Calculated properties

- Al$_6$Ni(11$\bar{2}$0) surface (R$\bar{3}$), 11.0 Å thick: r²SCAN average nearest-neighbor distance ⟨d$_{NN}$⟩ 2.593 Å, film thickness (nucleus to nucleus) 10.11 Å, smallest interatomic separation 2.522 Å
- AlBN2 (Pc), (010) surface, 5.6 Å film: r²SCAN+rVV10 electron affinity 2.15 eV
- CsHNaP(11$\bar{2}$0) surface (P3m1), 15.2 Å thick: r²SCAN electron affinity 1.73 eV
- Ge$_5$Y$_2$(100) surface (Pmmn), 9.7 Å thick: HSE work function Φ 3.95 eV
- Mg2Cu3Zn (P63/mmc): r²SCAN+D4 average DOS within approximately ±0.4 eV of the Fermi level 0.330 states/eV per atom
- AsGa$_4$N$_2$P (Pm), neutral Ga on the As site (GaAs), 32-atom cell, chemical potentials of the pure elements: PBEsol+D3(BJ) (remark: doubtful: it includes the strain energy of another functional's geometry) E$_f$ 1.02 eV
- MgCd2S3 (Cmc21), (010) surface, 7.1 Å film: GGA-PBEsol electron affinity 4.06 eV
- GaNi$_2$V(110) surface (P4/mmm), 3.7 Å thick: r²SCAN work function Φ 4.46 eV